- gas-phase CHF2⁺ production via e⁻ + CHF2CHF → CHF2⁺ + CHF + 2e⁻, parent molecule: 1,2,2-trifluoroethyl radical: r²SCAN-D4//ωB97X-D3(BJ) (remark: not checked against measurements) E_th (thermochemical, 0 K) 12.66 eV
- the gas-phase ion-pair formation e⁻ + Zr(OMe)3 → Zr(OMe)2⁺ + OCH3⁻ + e⁻: CCSD(T)//ωB97X-D3(BJ) (remark: not checked against measurements) E_th (thermochemical, 0 K) 9.50 eV
- the gas-phase dissociative ionization e⁻ + MoO2Cl2(NMe3) → MoO2Cl(NMe3) + Cl⁺ + 2 e⁻: PBE0-D3(BJ)//ωB97X-D3(BJ) (remark: not checked against measurements) E_th (thermochemical, 0 K) 16.26 eV
- the gas-phase ion-pair formation e⁻ + FeCp(SiH3)(CO)2 → Fe(SiH3)(CO)2⁺ + Cp⁻ + e⁻: ωB97M-V//ωB97X-D3(BJ) (remark: not checked against measurements; the double hybrid and the other functionals disagree; spin-contaminated) E_th (thermochemical, 0 K) 9.46 eV
- the gas-phase ion-pair formation e⁻ + SnH3(NHMe) → SnH2(NHMe)⁺ + H⁻ + e⁻: CCSD(T)//ωB97X-D3(BJ) (remark: not checked against measurements) E_th (thermochemical, 0 K) 9.05 eV
- gas-phase dissociative ionization e⁻ + InCl3(py) → InCl2(py) + Cl⁺ + 2 e⁻, py: pyridine: PBE0-D3(BJ)//ωB97X-D3(BJ) (remark: not checked against measurements) E_th (thermochemical, 0 K) 16.93 eV
- gas-phase DEA channel ZnCl2(thf) + e⁻ → ZnCl2⁻ + THF, thf: tetrahydrofuran: ωB97M-V//ωB97X-D3(BJ) (remark: not checked against measurements) E_th (thermochemical, 0 K) -0.30 eV
- gas-phase dissociative electron attachment e⁻ + ZnMe2(NMe3) → ZnMe(NMe3)⁻ (as loosely held pieces) + CH3: B2GP-PLYP-D3(BJ)//ωB97X-D3(BJ) (remark: not checked against measurements) E_th (thermochemical, 0 K) 2.60 eV
- gas-phase electron-impact dissociative ionization NbF2Cl3 + e⁻ → Cl⁺ + NbF2Cl2 + 2e⁻: B2GP-PLYP-D3(BJ)//ωB97X-D3(BJ) (remark: not checked against measurements) E_th (thermochemical, 0 K) 16.20 eV
- the gas-phase ion-pair formation e⁻ + TeI3 → TeI2⁺ + I⁻ + e⁻: CCSD(T)//ωB97X-D3(BJ) (remark: not checked against measurements) E_th (thermochemical, 0 K) 5.71 eV
- gas-phase electron-impact dissociative ionization MoF4 + e⁻ → F⁺ + MoF3 + 2e⁻: B2GP-PLYP-D3(BJ)//ωB97X-D3(BJ) (remark: not checked against measurements) E_th (thermochemical, 0 K) 21.88 eV
- process PbO(g) + e⁻ → Pb(g) + O⁺(g) + 2e⁻: CCSD(T)//ωB97X-D3(BJ) (remark: not checked against measurements; a large triples correction; an atom's spin-orbit lowering may be too small) E_th (thermochemical, 0 K) 17.70 eV